DFT results

At the r2SCAN level, Si5GeS12 in C2 shows an electron effective mass m* of 2.58 m0. According to N12, CaB2Se4 in Cccm has an electron effective mass m* of 0.52 m0. At the r²SCAN+D3(BJ) level, TiAgNaRb2Se4 in C222 shows an electron effective mass m* of 1.35 m0. According to r2SCAN, BiScSr2O6 in R-3 has an electron effective mass m* of 0.63 m0.